DFT results

Rh(CO) on the (111) surface of rhodium precovered with 7.9 oxygen atoms per nm², surface cell area 1.01 nm² / optB88-vdW//rev-vdW-DF2 (remark: the same calculation in rev-vdW-DF2 missed its lab check on clean surfaces; the layer rearranges into a higher form than its reference, and a lower one may exist; the search may have missed a lower arrangement of the layer) / formation energy referenced to solid Rh and gas-phase CH4, H2O and H2 2.91 eV / change in adsorption energy relative to the clean surface (positive = weaker binding) 0.99 eV
amorphous SiO2 with a surface OH concentration of 4.1 × 10¹⁴ cm⁻², etch step (*O)SiCl3 + HF(g) → *OH + SiCl3F(g) (HF breaking the last Si-O back bond; once the site has reacted with 2 HCl), site: Si, initial bonds: O 1.61 Å, Cl 2.01 Å, Cl 2.03 Å, Cl 2.04 Å, bond broken: 1.61 Å, cell area: 1.45 nm² / r2SCAN+rVV10 (remark: one patch of a glass that a learned potential made; one site of one small amorphous model; the surface is metastable, as it has a lower form) / Δμ⊥ per cell (outward positive, post-step minus pre-step surface, any gas product gone) -0.06 e Å
wurtzite Zn0.67Mg0.33O with La on 8.33% of the cation sites and compensating vacancies on 4.17% of the cation sites, stress-free, one quasi-random Zn26Mg16La4O48 cell, single domain / r2SCAN+rVV10 (remark: not checked against measurements) / C11 166 GPa / C12 100 GPa / C13 94 GPa / C33 167 GPa / C44 35 GPa
InGaZnO4 (amorphous), Ga atom (bonded to 4 O; 3.91 Å from the defect) at an O vacancy (charge +2; the missing O was bonded to 2 In and 2 Zn; nearest metals Zn at 2.2 Å, In at 2.3 Å, In at 2.4 Å, Zn at 2.5 Å and Zn at 3.4 Å) / LAK on r2SCAN geometries (remark: such values missed their lab check; a learned potential made the glass) / ⁷¹Ga QCC (C_Q) 19.4 MHz
otherwise H-passivated Si(110) surface, reaction SiHCl3(g) → SiHCl2* + Cl* (dissociative adsorption) at two top atoms that surface each other across a trough (bare Si and bare Si), 1.25 nm² surface cell / transition-state theory on rev-vdW-DF2//r2SCAN+rVV10 (remark: r2SCAN+rVV10 missed its lab check on barriers) / log₁₀ of the first-order rate constant for reaction from the adsorbed state, in s⁻¹, at 800 °C 11.3
β-Si3N4(0001) with 6.0 Cl and 6.0 NH per nm², reaction aniline → NHPh* + H* (by N-H scission, opening one of the surface's Si-N bonds), 1.50 nm² cell / optB88-vdW//r2SCAN+rVV10 (remark: r2SCAN+rVV10 missed its lab check on barriers; a higher saddle may lie on the way) / reaction barrier from the adsorbed state 2.75 eV / ΔE‡ relative to the separated reactants 2.24 eV
the aqueous cleavage of the Si-O bond of SiF3-OSi(OH)3 (a cluster model of SiO2) by HF, 3 further explicit waters, etchant at 1 mol/L, associative path / LC-ωPBE-D3(BJ)/SMD//B3LYP-D4 (remark: this method missed its lab check) / Gibbs free energy of the fourth transition state (Si-O bond cleavage) relative to the separated reactants at 25 °C 18.3 kJ mol⁻¹ / relative Gibbs energy of the post-reaction complex (25 °C, separated reactants as zero) 9.9 kJ mol⁻¹
supported In_2 cluster on bare ZrN(100), lowest-energy isomer identified, without surface reaction / r2SCAN+rVV10 (remark: this method missed its lab check) / binding energy per atom relative to isolated adatoms (positive = bound) 0.26 eV / single-atom removal energy, referenced to an isolated adatom on the surface 0.52 eV / energy released per atom on forming the adsorbed cluster from free gas-phase atoms (positive if exothermic) 2.85 eV
Pca2₁ HfO2 with 6.25% Al on cation sites, compensated by vacancies on 1.56% of O sites, (111) thin film, in-plane biaxial strain -2%, one Hf30Al2O63 quasirandom supercell, homogeneous ferroelectric switching along the Pbcm path in which O²⁻ penetrates the cation planes / r2SCAN+rVV10 (remark: this method missed its lab check; the polar phase is strongly distorted; real films switch at far lower fields) / intrinsic Ec from the steepest slope of the path (forward) 18.7 MV/cm / backward intrinsic coercive field (maximum-slope estimate from the switching path) 14.5 MV/cm
aqueous conversion of [SiO2F(OH)]²⁻ (tetrahedral, singlet) to [SiF(OH)5]²⁻ (octahedral, singlet), balanced with H2O(l) / r2SCAN-D4/SMD//B3LYP-D4 with no outer waters (remark: not checked against measurements) / standard Gibbs energy change at 25 °C 24.3 kJ mol⁻¹
2H-MoS2 (space group P6_3/mmc), S-site C next to a S vacancy defect, 2H polytype, at the measured lattice, charge 0, atom: Mo with 1 C at 1.96 Å and 4 S at 2.38 Å, 2.0 Å from the defect / PBEsol ΔSCF on r2SCAN geometries (remark: such values missed their lab check, which had only other elements) / Mo 3d core-level binding energy shift from the defect-free crystal -0.21 eV
InAs (space group F-43m), C on In's site at the intrinsic stacking fault on (111), charge +1 / r2SCAN (VASP) / net atomic charge of C from Bader analysis, site nearest the fault plane -0.8 e / minimum C–As separation for the site nearest the fault plane 2.109 Å / distance of the C atom from its nominal position when occupying the site nearest the fault plane 0.03 Å / Bader charge of C far from the fault -0.8 e / shortest nearest-neighbour distance d(C–As) at a site remote from the fault 2.113 Å / distance of the C atom from its ideal site in the bulk-like region far from the fault 0.00 Å
Si–N scission of a water-solvated silicon nitride cluster (Si(NH2)3-NHSiF3) by HF in combination with the H3O⁺ cation, 3 extra explicit H2O, [preassociated etchant] = 1 M, associative mechanism / ωB97M-V/SMD//B3LYP-D4 (remark: this method missed its lab check; in ωB97M-V/SMD it lies below a neighboring minimum, so is no barrier from that side) / ΔG‡ of TS2 (2 H transfers) measured from the separated reactants at 25 °C -36.1 kJ mol⁻¹
the gas-phase dissociation Rh(CO)4 → Rh(CO)3 + CO / ωB97M-V//ωB97X-D3(BJ) (remark: not checked against measurements) / bond dissociation energy D_0 0.82 eV
Mo(110) bearing 3.6 terrace I per nm², etch step *MoI3 + *I → MoI4(g) (the Mo is an adatom, and takes I from the terrace), 1.12 nm² surface cell / RPBE//r2SCAN+rVV10 (remark: not checked against measurements; the open-shell product is less sure) / effective barrier including desorption, defined as the largest rise from any state to a later state 3.87 eV
corundum (Al2O3), Al-site Au, off-centre Au configuration, q = -2, n_def = 1 × 10^20 cm^-3, phonon–electron scattering omitted / HSE06 (partly with r2SCAN force constants) + T-matrix and Boltzmann transport (remark: the same calculation in r2SCAN missed its lab check on dopants that give free carriers; the defect's scattering is probably a little low) / average phonon-defect scattering rate at 2 THz due to force-constant changes only 1.6 ns⁻¹ / average phonon-defect scattering rate at 3 THz due to force-constant changes only 7.9 ns⁻¹ / average phonon-defect scattering rate at 4 THz due to force-constant changes only 30 ns⁻¹ / average phonon-defect scattering rate at 6 THz due to force-constant changes only 280 ns⁻¹ / average phonon-defect scattering rate at 8 THz due to force-constant changes only 200 ns⁻¹ / average phonon-defect scattering rate at 12 THz due to force-constant changes only 230 ns⁻¹
Ir (space group Fm-3m), Pt_Ir at the (111) intrinsic stacking fault / r2SCAN / net atomic charge of Pt from Bader analysis, site nearest the fault plane -0.18 e / nearest-neighbor distance of Pt on the site nearest the fault plane 2.737 Å / Bader charge of Pt far from the fault -0.17 e / nearest-neighbor distance of Pt far from the fault 2.74 Å / relaxation volume Ω_rel in the bulk-like region distant from the fault 1.0 Å³
gas-phase dissociative electron attachment e⁻ + Mo(NtBu)2Br2 → Mo(NtBu)2Br⁻ + Br / ωB97M-V//ωB97X-D3(BJ) (remark: not checked against measurements; far from the other functionals) / thermodynamic threshold energy at 0 K 1.67 eV
As dangling bond (backed by one As, one Ga and one In) with added OH near the interface of Al2O3 on As-terminated In0.5Ga0.5As(001), 0.9 Å below the upper Al2O3/As-terminated In0.5Ga0.5As(001) interface (interface 1), in the In0.5Ga0.5As / TASK (remark: one site in one model; shallow levels aren't counted; a lower structure may be missing; the passivant doesn't stay bonded at the defect; the defect moves or rebonds away from this site) / q(EF = E_VBM), In0.5Ga0.5As -1 e / stable charge state at the CBM of In0.5Ga0.5As -2 e
baddeleyite-type HfO2, O-site F next to an interstitial N atom, charge +1, spin 1/2, on the O site with 3 Hf at a mean 2.08 Å, about C1 symmetry, nucleus: O with 3 Hf at 2.04 to 2.14 Å, 2.5 Å from the atom with the most spin / r2SCAN on HSE06 geometries (remark: this charge is never the stable one) / spin-up minus spin-down electron count in the atom's Voronoi cell 0.057 electrons
amorphous In-Ga-Zn oxide (In:Ga:Zn = 1:1:4), Zn atom (bonded to 4 O at 1.90 to 2.06 Å) (the lower in coupling of 2 such), defect-free, quenched sample 2 / LAK on r2SCAN geometries (remark: such values missed their lab check; a learned potential made the glass) / zinc-67 quadrupolar coupling C_Q -25.2 MHz
O_i defect in amorphous In-Ga-Zn oxide, cation ratio In:Ga:Zn = 3:1:2, at a site where it rests at charge 0 as a peroxide ion, with O bonded to Ga at 1.95 Å, Zn at 2.38 Å, and O bonded to Zn at 1.98 Å, In at 2.40 Å, In at 2.50 Å, Fermi level at the conduction band minimum, against ½O2 / r2SCAN (remark: a learned potential made the glass; not checked against measurements, and a related check on crystals missed; one site in one model) / charged-state formation energy (q = 0) 0.38 eV
amorphous 2:1:1 indium-gallium-zinc oxide, O atom (bonded to 1 In, 1 Ga and 1 Zn; 3.30 Å from the defect) at interstitial H (charge -1; as a hydroxyl; nearest metals Ga at 2.4 Å, In at 2.7 Å, In at 2.9 Å, Zn at 2.9 Å and In at 3.1 Å) / r2SCAN (remark: not checked against measurements; a learned potential made the glass; the structure isn't a minimum in HSE06; it may ionize in a larger cell; metals trap two of the electrons, and in HSE06 such forms are almost never as stable as charge +1; includes a lasting rearrangement of the glass; without the cell's charged background, about 0.2 eV higher per unit of positive charge; with the core hole its sign may differ) / initial-state O 1s core-level shift (CLS) from the mean O binding energy in the defect-free film -0.07 eV / initial-state ΔBE(O 1s) vs. the same atom without the defect -0.21 eV
TiN (100), bare, Si2Cl6 adsorbed, at a gas pressure of 10 Pa, in a 1.16 nm² simulation cell / transition-state theory on optB88-vdW//r2SCAN+rVV10 (remark: not checked against measurements; the adsorbed molecule has a nearly broken bond) / log10 θeq of the intact molecule at 250 °C, neglecting reactions 0.0
TaSi2 (space group P6222), F migration by the interstitial mechanism, in the fastest direction, nearly isotropic, under 1 bar of F2, as if the solution stayed dilute and no compound formed / r2SCAN+rVV10 + harmonic transition-state theory on rescaled r2SCAN geometries and vibrations (remark: not checked against measurements) / base-10 logarithm of the permeability in atoms per meter per second at 100 °C -1.8 / base-10 logarithm of the permeability in atoms per meter per second at 400 °C 7.0 / base-10 logarithm of the permeability in atoms per meter per second at 800 °C 11.2
M-phase (P21/c) ZrO2 (111) film with 5 layers of metal ions and vacuum on both sides, after adsorption of 5 H2O per 49 Å² on each of the two surfaces / one-shot HSE06 on r2SCAN+rVV10 orbitals and geometries (remark: the same calculation in r2SCAN+rVV10 missed its lab check) / surface energy σ (mean of both faces, relative to the crystal and free H2O at 0 K) -0.29 J/m² / average adsorption energy E_ads per H2O molecule, referenced to the clean slab (negative if favourable) -0.945 eV
the reaction AlCl* → Al* + Cl* on Ru(0001) / harmonic transition-state theory on rev-vdW-DF2 (remark: this method missed its lab check on barriers) / log10 kf(200 °C) in s⁻¹ 6.2 / log10 kf(300 °C) in s⁻¹ 7.3 / log10 kf(400 °C) in s⁻¹ 8.0 / log10 of the reverse rate coefficient in s⁻¹ per surface site at 300 °C, for unit coverages of the reacting species 9.0 / log10 of the fraction of gas-phase collisions with the surface that lead to reaction at 300 °C 0.0
amorphous MoO3, OH coverage 4.1 nm⁻² (native MoOx model), MoO2Cl2 adsorbed on a full inhibitor layer of aniline (bound by aniline + OH* → C6H6N* + H2O; 2.7 per nm²), less one molecule per cell,, 1.46 nm² supercell / r2SCAN+rVV10 (remark: not checked against measurements; a structure isn't fully relaxed; one patch of a glass that a learned potential made) / molecular E_ads, negative for exothermic adsorption -1.09 eV
gaseous CF3CH / ωB97M-V//ωB97X-D3(BJ) (remark: not checked against measurements) / adiabatic electron affinity (EA_a) 2.04 eV
gas-phase reaction WCl4 + H2 → WHCl3 + HCl / ωB97M(2)//PBE0-D3(BJ) (remark: not checked against measurements; oxidative addition wasn't searched) / ΔH‡ (298 K), one step, relative to separated reactants 120.4 kJ mol⁻¹
the gas-phase ion-pair formation e⁻ + InMe3(OH2) → InMe3⁻ + H2O⁺ + e⁻ / ωB97M-V//ωB97X-D3(BJ) (remark: not checked against measurements) / thermodynamic threshold energy at 0 K 12.67 eV
normal spinel MgAl2O4, Mg-site Ga, μi = μi(pure element) for every species / rev-vdW-DF2 with HSE06 band edges (remark: not checked against measurements) / defect formation energy at mid-gap 1.96 eV / thermodynamically stable charge state at EF = E_VBM + Eg/2 1 e